First-principles data

When tetragonal Ag3Cl4K (I-42m, tetragonal) is calculated with HSE06, the calculated least direct gap is 2.56 eV and the calculated band gap with spin-orbit coupling is 2.24 eV. We ran HSE06 on monoclinic CsNaS4W (P21/m, monoclinic) and found that its calculated least direct gap is 2.82 eV, its calculated band gap with spin-orbit coupling is 2.65 eV and its calculated least direct gap with spin-orbit coupling is 2.82 eV. When triclinic C17H14Cu2I2NP (P-1, triclinic) is calculated with r²SCAN+rVV10, the calculated least direct gap is 1.77 eV and the calculated band gap with spin-orbit coupling is 1.70 eV. We ran r²SCAN+rVV10 on LiCSO3F3 (P21/c) and found that its calculated least direct gap is 7.37 eV. When LaMoN3 (R3c) is calculated with HSE06, the calculated least direct gap is 2.35 eV and the calculated band gap with spin-orbit coupling is 1.92 eV. We ran HSE06 on monoclinic CaCmV2O6 (Pc, monoclinic) and found that its calculated least direct gap is 1.86 eV. We ran HSE06 on La2ZnMoO6 (P-1) and found that its calculated least direct gap is 1.93 eV. When monoclinic Br6Cs3Rb2Tl (C2/m, monoclinic) is calculated with r²SCAN+rVV10, the calculated least direct gap is 4.21 eV and the calculated band gap with spin-orbit coupling is 3.84 eV.